Formula; Symmetry; System; Functional; Result
FePdNi₂; R3m, no. 160; -; MACE-MPA-0 (machine-learned potential); formation enthalpy 0.06 eV per atom
BiAlO₃; R3m, no. 160; -2% biaxial strain parallel to (0001); HSE06@PBE; calculated band gap 4.00 eV
ScGeSbTe4; Cmme; +1.6% biaxial strain in the (001) plane, other dimensions held; MACE-MPA-0 (machine-learned potential); "E_strain 4.486 meV/atom; mean in-plane stress (negative in compression) 1.410 GPa"
Mg₂GaIn₃O₈; R3̄m, no. 166; -; DFT-PBEsol; lowest zone-center optical phonon frequency (negative if imaginary) 85.13 cm⁻¹
MgCuP; Pnma, no. 62; shear strain of +1.5% between the [100] and [001] directions; DFT-PBEsol; "E_strain 0.595 meV/atom; shearing stress (τ) 0.883 GPa"
B2 TaMo; -; -; DFT-PBE; "electronic density of states near the Fermi level (within about 0.2 eV) 0.631 states/eV per atom; average Fermi velocity 7.514 10⁵ m/s; G_Hill 80.56 GPa; Young's modulus (Voigt–Reuss–Hill average) 216.6 GPa; elastic constant C11 379.4 GPa; elastic constant C12 157.5 GPa"
Al₄SeS₃; P3m1, no. 156; -; DFT (LDA); formation enthalpy -0.88 eV per atom
Na₂PtCl₆; Fm3̄m, no. 225; -; GW (G0W0@PBE); calculated band gap 3.76 eV